Simulation summary

crystal & space group & system & functional & net spin moment [μ_B/atom] \\
\hline
lead manganese tungstate & C2/m & 120-degree spiral spin configuration & LDA & 0.0 \\